Calculated properties

Compound, Symmetry, System, Theory, Remark, Result
V2Ir3Zn, P4/mmm, "Cu substituting for Zn, 1 in 4", rev-vdW-DF2, -, density of states within about 0.4 eV of the Fermi level 0.890 states/eV per atom
Bi2O2Te (bismuth oxytelluride), I4/mmm, "Ta_{Bi} center, substituted fraction x = 1/10", r2SCAN-L, -, density of states within about 0.4 eV of the Fermi level 0.240 states/eV per atom
Pt3LaSb (100) surface, I4mm, 12.5 Å thick layer, HSE12s, doubtful: it includes the strain energy of another functional's geometry, surface energy 1.05 J/m²
gupeiite (triiron silicide), -, "Mn_{Fe} center (next to 4 Fe and 4 Si), 8.33% Mn doping", HSE06, -, density of states within about 0.4 eV of the Fermi level 0.317 states/eV per atom; spin polarisation near the Fermi level -28.72 %; net spin moment of the cell 34.12 μB; largest spin moment on one atom 3.735 μB
Tl2HgF2, I4/mmm, -, vdW-DF-cx, -, calculated widest gap near the Fermi level 1.132 eV; calculated gap between filled and empty levels 1.132 eV
Al, I4/mmm, "Au substituting for Al, 1 in 36", HSE06, -, density of states within about 0.4 eV of the Fermi level 0.332 states/eV per atom
NbMo4WCN5, Pm, -, r2SCAN, -, density 10.02 g/cm³; mean distance to the nearest neighbour 2.172 Å; lattice constant a 5.004 Å; lattice constant b 2.891 Å; lattice constant c 8.512 Å; β of the conventional cell 90.12 °
Y3C, Immm, "Zr substituting for Y (site 1 of 2), 1 in 27", r2SCAN+SOC, -, density of states within about 0.4 eV of the Fermi level 1.007 states/eV per atom
Sr3As2 (strontium arsenide), P-3m1, "(0001) slab, 20.2 Å thick layer", PBEsol, -, mean distance to the nearest neighbour 3.129 Å; distance between the film's outermost nuclei 17.51 Å; shortest distance between two atoms 3.067 Å
rhombohedral perovskite LAO, -, "P_{Al} center, 7.14% P doping", r2SCAN, -, lattice constant a 5.354 Å; lattice constant c 13.12 Å; mean distance from the doped site to its 6 nearest neighbours 1.729 Å; change in volume per atom -0.495 %
Y2Co3ZnGe4, C222, "Lu substituting for Y, 1 in 6", PBEsol, doubtful, net spin moment of the cell 1.581 μB
Pd4Se2Te5S, P1, -, HISS, -, calculated band gap 0.00 eV